Computed values

| Formula | Case | Theory | Remark | Result |
|---|---|---|---|---|
| polar orthorhombic (Pca21) Hf0.5Zr0.5O2 with Ge on 3.12% of the cation sites and Ti on 3.12% of the cation sites | stress-free, one quasi-random Hf15Zr15GeTiO64 cell | r²SCAN+rVV10 | - | tr(ε^S)/3 (static, relative) 25.0; static dielectric constant for E ∥ a (long axis), clamped cell 20.7; constant-strain static dielectric constant, b-axis component 27.4; static k value along the polar c axis at fixed strain 27.0 |
| monoclinic (P21/c) Hf0.5Zr0.5O2 with Ba on 6.25% of the cation sites and Ta on 12.5% of the cation sites | stress-free, one quasi-random Hf13Zr13Ta4Ba2O64 cell | r2SCAN | the monoclinic phase is strongly distorted | tr(ε^S)/3 (static, relative) 21.8; smallest principal static relative permittivity, strain-clamped 17.1; intermediate principal clamped static permittivity ε^S 22.7; largest principal low-frequency dielectric constant, clamped (fixed strain) 25.5 |
| monoclinic (P21/c) ZrO2 with Ga on 6.25% of the cation sites, Sc on 6.25% of the cation sites and compensating vacancies on 3.12% of the O sites | stress-free, one quasi-random Zr28Ga2Sc2O62 cell | PBEsol | - | tr(ε^S)/3 (static, relative) 20.5; smallest principal static relative permittivity, strain-clamped 17.6; intermediate principal clamped static permittivity ε^S 21.3; largest principal low-frequency dielectric constant, clamped (fixed strain) 22.6 |
| tetragonal (P42/nmc) HfO2 co-doped with Y on 6.25% and Ti on 3.12% of the cation sites, with compensating vacancies on 1.56% of the O sites | cell and ions relaxed to zero stress, single Hf29Y2TiO63 SQS cell | HSE06 | the same calculation in r2SCAN+rVV10 missed its lab check; the tetragonal cell is distorted, and is tetragonal only on average | tr(ε^S)/3 (static, relative) 39.4; smallest principal static relative permittivity, strain-clamped 20.2; intermediate principal clamped static permittivity ε^S 44.9; largest principal low-frequency dielectric constant, clamped (fixed strain) 53.2 |
| tetragonal (P42/nmc) ZrO2 co-doped with La on 12.5% and Si on 6.25% of the cation sites, with compensating vacancies on 3.12% of the O sites | cell and ions relaxed to zero stress, single Zr26La4Si2O62 SQS cell | r2SCAN | the same calculation in r2SCAN+rVV10 missed its lab check; the tetragonal cell is distorted, and is tetragonal only on average | tr(ε^S)/3 (static, relative) 28.7; smallest principal static relative permittivity, strain-clamped 26.4; intermediate principal clamped static permittivity ε^S 28.9; largest principal low-frequency dielectric constant, clamped (fixed strain) 31.0 |
| P21/c monoclinic phase of HfO2 with Si dopants occupying 6.25% of cation sites | in-plane lattice fixed to the polar phase's (111) plane at +1% biaxial strain, most stable orientation of this phase, one Hf30Si2O64 special quasirandom structure | r2SCAN | not checked against measurements; the monoclinic phase is strongly distorted | tr(ε^S)/3 (static, relative) 25.4; out-of-plane static dielectric constant at constant strain, long axis about 55° and twofold axis about 55° off the film normal, the normal lying in its acute angle 22.2; orientationally averaged ε_∞ 4.46; smallest principal static relative permittivity, strain-clamped 16.9; intermediate principal clamped static permittivity ε^S 24.7; largest principal low-frequency dielectric constant, clamped (fixed strain) 34.7 |
| Ce-substituted Pca2₁ ZrO2, 6.25% of cation sites | (001) film, equibiaxial strain -2%, one SQS realization, cell contents Zr30Ce2O64 | LDA | not checked against measurements | tr(ε^S)/3 (static, relative) 24.8; film k value (static, out-of-plane, fixed strain) 27.6; orientationally averaged ε_∞ 5.66; static dielectric constant for E ∥ a (long axis), clamped cell 21.0; constant-strain static dielectric constant, b-axis component 25.7; static k value along the polar c axis at fixed strain 27.6 |
| tetragonal (P42/nmc) ZrO2:Y,F with Y at a cation-site fraction of 3.12% and F at an anion-site fraction of 1.56% | cell and ions relaxed to zero stress, single Zr31YO63F SQS cell | HSE06 | the same calculation in r2SCAN+rVV10 missed its lab check | tr(ε^S)/3 (static, relative) 54.0; smallest principal static relative permittivity, strain-clamped 18.6; intermediate principal clamped static permittivity ε^S 69.1; largest principal low-frequency dielectric constant, clamped (fixed strain) 74.4 |
| barium-doped tetragonal Hf0.5Zr0.5O2 (space group P42/nmc) with Ba on 3.12% of its cation sites and compensating vacancies on 1.56% of its O sites | cell and ions relaxed to zero stress, single Zr16Hf15BaO63 SQS cell | HSE06 | the same calculation in r2SCAN+rVV10 missed its lab check; the tetragonal cell is distorted, and is tetragonal only on average | tr(ε^S)/3 (static, relative) 31.3; smallest principal static relative permittivity, strain-clamped 24.0; intermediate principal clamped static permittivity ε^S 32.1; largest principal low-frequency dielectric constant, clamped (fixed strain) 37.8 |
| tetragonal (P42/nmc) ZrO2:Y,F with Y at a cation-site fraction of 6.25% and F at an anion-site fraction of 3.12% | cell and ions relaxed to zero stress, single Zr30Y2O62F2 SQS cell | LDA | the same calculation in r2SCAN+rVV10 missed its lab check | tr(ε^S)/3 (static, relative) 39.4; smallest principal static relative permittivity, strain-clamped 20.9; intermediate principal clamped static permittivity ε^S 47.8; largest principal low-frequency dielectric constant, clamped (fixed strain) 49.5 |
| rock-salt MgO | (111) film at 0% biaxial strain, space group Fm-3m, pseudocubic axes a ≤ b ≤ c, single domain at 0 K and fixed strain | r²SCAN+rVV10 with PBEsol's Born charges and ε∞ | not checked against measurements; r2SCAN+rVV10 misses the rise in permittivity seen in real (Be,Mg)O films | average total (electronic + ionic) dielectric constant 9.46; out-of-plane static κ 9.45; static ε_r (E ∥ a) 9.46; ε_b(0) 9.46; static k value in the c direction 9.46 |
| HfO2 in the polar orthorhombic (Pca2₁) phase with anion-site N (9.38%) and compensating vacancies on 4.69% of the O sites | Hf32O55N6 cell at its equilibrium lattice parameters | PBEsol | - | tr(ε^S)/3 (static, relative) 24.8; static dielectric constant for E ∥ a (long axis), clamped cell 21.6; constant-strain static dielectric constant, b-axis component 24.4; static k value along the polar c axis at fixed strain 28.4 |
| baddeleyite-type (P21/c) ZrO2 with Sc substituting 6.25% of the cations, dopant-compensating vacancies on 1.56% of the O sites and additional uncompensated vacancies on 3.12% of the O sites | cell and ions relaxed to zero stress, single Zr30Sc2O61 SQS cell | LDA | not checked against measurements; the gap is narrow, which makes responses unsure | tr(ε^S)/3 (static, relative) 20.0; orientationally averaged ε_∞ 6.17; smallest principal static relative permittivity, strain-clamped 16.8; intermediate principal clamped static permittivity ε^S 20.8; largest principal low-frequency dielectric constant, clamped (fixed strain) 22.5 |
| anatase polymorph of TiO2 with 1 O-site vacancy and substitution of 2 Ti by Al per 16 formula units | P1, one SQS relaxed to σ_ij = 0, ideal anatase frame with a ≤ b, single domain, 0 K, constant strain | PBEsol | the same calculation in r2SCAN+rVV10 missed its lab check | average total (electronic + ionic) dielectric constant 37.1; static ε_r (E ∥ a) 41.7; ε_b(0) 45.9; static k value in the c direction 23.8 |
| anatase polymorph of TiO2 with 1 O-site vacancy and substitution of 1 Ti by Ba per 8 formula units | lowest-energy ordering found, stress-free Cm structure, ideal anatase setting with a ≤ b, clamped single-domain response at 0 K | r²SCAN+rVV10 with PBEsol's Born charges and ε∞ | this method missed its lab check; the anatase cell is probably only metastable; the anatase cell is partly reconstructed; a very soft mode makes the permittivity uncertain along one axis; functionals disagree over twofold along one direction; functionals give different space groups; the cell is polar, so this may be a frozen ferroelectric's response | average total (electronic + ionic) dielectric constant 93.1; static ε_r (E ∥ a) 225; ε_b(0) 32.4; static k value in the c direction 21.6 |
| monoclinic (P21/c) Hf0.5Zr0.5O2 with Si on 6.25% of the cation sites | clamped to the polar phase's (111) plane at +2% biaxial strain, in its own lowest orientation, one quasi-random Hf15Zr15Si2O64 cell | LDA | not checked against measurements | tr(ε^S)/3 (static, relative) 19.4; strain-clamped static relative permittivity normal to the film, long axis at about 55° and twofold axis at about 55° to the normal, which lies in the obtuse angle 20.0; orientationally averaged ε_∞ 5.20; smallest principal static relative permittivity, strain-clamped 16.1; intermediate principal clamped static permittivity ε^S 20.7; largest principal low-frequency dielectric constant, clamped (fixed strain) 21.4 |
| aluminum-doped tetragonal Hf0.5Zr0.5O2 (space group P42/nmc) with Al on 6.25% of its cation sites and compensating vacancies on 1.56% of its O sites | in-plane lattice fixed to the polar phase's (111) plane at +3% biaxial strain, most stable orientation of this phase, one Hf15Zr15Al2O63 special quasirandom structure | PBEsol | the same calculation in r2SCAN+rVV10 missed its lab check; the tetragonal cell is distorted, and is tetragonal only on average | tr(ε^S)/3 (static, relative) 37.8; static permittivity normal to the film at fixed strain, with its fourfold axis at about 55° to the film's normal 29.2; smallest principal static relative permittivity, strain-clamped 19.6; intermediate principal clamped static permittivity ε^S 34.7; largest principal low-frequency dielectric constant, clamped (fixed strain) 59.2 |
| (111)-stacked superlattice of perovskite-structured SrTiO3 and CaHfO3 | 2 and 2 cation planes in turn, stress-free, space group R3, pseudocubic axes a ≤ b ≤ c, single domain at 0 K and fixed strain | PBEsol | the same calculation in r2SCAN+rVV10 missed its lab check; the cell is polar, so this may be a frozen ferroelectric's response; omits the quantum motion that keeps real SrTiO3 non-polar | average total (electronic + ionic) dielectric constant 38.6; out-of-plane static relative permittivity 36.8; static ε_r (E ∥ a) 38.5; ε_b(0) 38.5; static k value in the c direction 38.7 |
| tetragonal (P42/nmc) ZrO2 with Ga on 6.25% of the cation sites and Ta on 6.25% of the cation sites | stress-free, one quasi-random Zr28Ga2Ta2O64 cell | LDA | the same calculation in r2SCAN+rVV10 missed its lab check; the cell is held, and may deform if free | tr(ε^S)/3 (static, relative) 45.5; smallest principal static relative permittivity, strain-clamped 19.6; intermediate principal clamped static permittivity ε^S 51.1; largest principal low-frequency dielectric constant, clamped (fixed strain) 65.6 |
| tetragonal (P42/nmc) HfO2 with Sn on 3.12% of the cation sites and uncompensated vacancies on 3.12% of the O sites | stress-free, one quasi-random Hf31SnO62 cell | HSE06 | the same calculation in r2SCAN+rVV10 missed its lab check; the tetragonal cell is distorted, and is tetragonal only on average; the cell is held, and may deform if free; linear only in small fields; functionals disagree widely | tr(ε^S)/3 (static, relative) 27.7; smallest principal static relative permittivity, strain-clamped 18.7; intermediate principal clamped static permittivity ε^S 30.9; largest principal low-frequency dielectric constant, clamped (fixed strain) 33.4 |
| monoclinic (P21/c) Hf0.5Zr0.5O2 where Al and Gd occupy 6.25% and 6.25% of the cation sites and compensating vacancies occupy 3.12% of the O sites | cell and ions relaxed to zero stress, single Hf14Zr14Al2Gd2O62 SQS cell | LDA | a more distorted form of the stress-free monoclinic phase is lower | tr(ε^S)/3 (static, relative) 18.8; smallest principal static relative permittivity, strain-clamped 16.1; intermediate principal clamped static permittivity ε^S 18.8; largest principal low-frequency dielectric constant, clamped (fixed strain) 21.6 |
| vacancy-compensated Ba-doped HfO2 (monoclinic, P21/c) with 3.12% Ba on cation sites and 1.56% vacancies on O sites | in-plane lattice fixed to the polar phase's (111) plane at +1% biaxial strain, most stable orientation of this phase, one Hf31BaO63 special quasirandom structure | PBEsol | not checked against measurements | tr(ε^S)/3 (static, relative) 19.4; strain-clamped static relative permittivity normal to the film, long axis at about 55° and twofold axis at about 55° to the normal, which lies in the obtuse angle 21.2; orientationally averaged ε_∞ 5.12; smallest principal static relative permittivity, strain-clamped 16.6; intermediate principal clamped static permittivity ε^S 20.3; largest principal low-frequency dielectric constant, clamped (fixed strain) 21.4 |
| tetragonal (P42/nmc) Hf0.5Zr0.5O2 with Pb on 9.38% of the cation sites and compensating vacancies on 4.69% of the O sites | stress-free, one quasi-random Zr15Hf14Pb3O61 cell | r2SCAN | the same calculation in r2SCAN+rVV10 missed its lab check; the tetragonal cell is distorted, and is tetragonal only on average | tr(ε^S)/3 (static, relative) 29.4; smallest principal static relative permittivity, strain-clamped 24.6; intermediate principal clamped static permittivity ε^S 30.7; largest principal low-frequency dielectric constant, clamped (fixed strain) 32.8 |
| a (100) superlattice of rutile TiO2 and ZrO2 | 2 and 2 cation planes in turn, stress-free, space group Pc, the ideal rutile cell's axes, single domain at 0 K and fixed strain | r²SCAN+rVV10 with PBEsol's Born charges and ε∞ | this method missed its lab check; the cell is polar, so this may be a frozen ferroelectric's response; undoped rutile TiO2 comes out much too soft | average total (electronic + ionic) dielectric constant 42.9; out-of-plane static relative permittivity 43.8; static ε_r (E ∥ a) 43.8; ε_b(0) 48.6; static k value in the c direction 36.4 |
| LaAlO3 with the perovskite structure | (001) thin film, -1% in-plane biaxial strain, I4/mcm, pseudocubic setting with a ≤ b, single domain, clamped cell, 0 K | LDA | not checked against measurements | average total (electronic + ionic) dielectric constant 24.2; out-of-plane static κ 25.7; static ε_r (E ∥ a) 23.5; ε_b(0) 23.5; static k value in the c direction 25.7 |
| rutile TiO2 with 2 Al for Ti and 1 O vacancy in 8 formula units | lowest arrangement found, (101) film clamped to the lattice of MoO2, space group P1, the ideal rutile cell's axes, single domain at 0 K and fixed strain | LDA | the same calculation in r2SCAN+rVV10 missed its lab check; the cell is polar, so this may be a frozen ferroelectric's response; undoped rutile TiO2 comes out much too soft | average total (electronic + ionic) dielectric constant 56.9; out-of-plane static κ 66.7; static ε_r (E ∥ a) 32.1; ε_b(0) 36.7; static k value in the c direction 102 |
| cation-codoped polar orthorhombic ZrO2 containing Lu (3.12% of cation sites) and Ta (3.12% of cation sites) | cell and ions relaxed to zero stress, single Zr30LuTaO64 SQS cell | HSE06 | - | tr(ε^S)/3 (static, relative) 24.9; static dielectric constant for E ∥ a (long axis), clamped cell 21.1; constant-strain static dielectric constant, b-axis component 27.0; static k value along the polar c axis at fixed strain 26.5 |
| monoclinic (P21/c) ZrO2 where Y and Gd occupy 6.25% and 6.25% of the cation sites and compensating vacancies occupy 3.12% of the O sites | cell and ions relaxed to zero stress, single Zr28Y2Gd2O62 SQS cell | PBEsol | - | tr(ε^S)/3 (static, relative) 20.4; smallest principal static relative permittivity, strain-clamped 17.5; intermediate principal clamped static permittivity ε^S 20.9; largest principal low-frequency dielectric constant, clamped (fixed strain) 22.7 |
| polar Pca21 HfO2 containing 12.5 Al atoms per 100 cation sites and 3.12 compensating vacancies per 100 O sites (dopants successively filling adjacent cation sheets normal to [001]) | Hf28Al4O62 cell at its equilibrium lattice parameters | r2SCAN | - | tr(ε^S)/3 (static, relative) 22.2; static dielectric constant for E ∥ a (long axis), clamped cell 18.8; constant-strain static dielectric constant, b-axis component 24.4; static k value along the polar c axis at fixed strain 23.4 |
| P21/c monoclinic phase of HfO2 with Ce dopants occupying 12.5% of cation sites | in-plane lattice fixed to the polar phase's (111) plane at +2% biaxial strain, most stable orientation of this phase, one Hf28Ce4O64 special quasirandom structure | r2SCAN | not checked against measurements | tr(ε^S)/3 (static, relative) 21.1; strain-clamped static relative permittivity normal to the film, long axis at about 55° and twofold axis at about 55° to the normal, which lies in the obtuse angle 22.0; orientationally averaged ε_∞ 4.97; smallest principal static relative permittivity, strain-clamped 18.2; intermediate principal clamped static permittivity ε^S 21.9; largest principal low-frequency dielectric constant, clamped (fixed strain) 23.1 |
| tetragonal (P42/nmc) ZrO2 with Ga on 3.12% of the cation sites and F on 1.56% of the anion sites | stress-free, one quasi-random Zr31GaO63F cell | PBEsol | the same calculation in r2SCAN+rVV10 missed its lab check | tr(ε^S)/3 (static, relative) 52.7; smallest principal static relative permittivity, strain-clamped 19.5; intermediate principal clamped static permittivity ε^S 67.7; largest principal low-frequency dielectric constant, clamped (fixed strain) 70.9 |
| Ca-doped polar orthorhombic Hf0.25Zr0.75O2 (Pca2₁) with Ca on 3.12% of cation sites and charge-compensating vacancies on 1.56% of O sites | cell and ions relaxed to zero stress, single Zr24Hf7CaO63 SQS cell | r2SCAN | - | tr(ε^S)/3 (static, relative) 24.9; static dielectric constant for E ∥ a (long axis), clamped cell 21.2; constant-strain static dielectric constant, b-axis component 26.3; static k value along the polar c axis at fixed strain 27.1 |